DFT results

Formula & Space group & Case & Method & Remark & Result \\
\hline
RhCo$_4$Ni & P3m1 & at p = 6 GPa & PBEsol & - & unit cell dimension a 2.497 Å; lattice constant c 12.02 Å; density ρ 10.16 g cm⁻³; mean nearest-neighbor separation 2.428 Å; minimum first-shell distance around Rh 2.497 Å; distance from Rh to its farthest first-shell neighbor 2.573 Å \\
fcc Ir & Fm-3m & - & rSCAN & - & density of states N(E) averaged over approximately E$_F$ ± 0.2 eV 0.875 states/eV per atom; average electron speed at the Fermi level 8.273 10⁵ m/s \\
L12 Pd$_3$Au & Pm-3m & (110) in-plane biaxial strain of -2% & PET-OMAD-S (machine-learned potential) & - & mean atomic volume 14.9 A^3/atom \\
ZrTiPtSe$_6$ & R3 & - & PBE & doubtful: the gap is so narrow that the bands may be inverted & hole conductivity effective mass (directional harmonic mean) 0.267 m₀ \\
ZrTiN$_2$ & R-3m & - & revPBE & - & mean atomic volume 11.1 A^3/atom \\
LiCo3C & Pm-3m & - & PET-OMat-S (machine-learned potential) & - & Voigt–Reuss–Hill shear modulus 83.40 GPa; aggregate Young's modulus Y (VRH) 214.7 GPa; C$_{11}$ 354.3 GPa; C$_{12}$ 74.58 GPa; C$_{44}$ 58.20 GPa; Poisson's ratio from the Hill-averaged bulk and shear moduli 0.287 \\
Al4P2AsSb & Pmm2 & +1% uniaxial strain along [010] & PBEsol & - & mean atomic volume 23.2 A^3/atom \\
RhFeCoSi & F-43m & - & MACE-MPA-0 (machine-learned potential) & - & bulk elastic modulus 230 GPa \\
Pb2TiSnO6 & P4mm & -2% uniaxial strain along [110] & LDA & doubtful: it relaxed to a cell whose proportions differ from the given one's by over 8% & E$_{strain}$ 0.846 meV atom⁻¹; axial stress under uniaxial loading (tensile positive) -0.954 GPa \\
W4SiGe5 & Imm2 & - & PET-OMAD-S (machine-learned potential) & - & formation energy per atom 0.84 eV/atom \\
Nb$_2$CN & P4/nmm & - & PW91 & doubtful & density of states N(E) averaged over approximately E$_F$ ± 0.4 eV 0.468 states/eV per atom \\
BaCuP & P6$_3$/mmc & -0.5% [0001] uniaxial strain & LDA & - & mean atomic volume 22.0 A^3/atom \\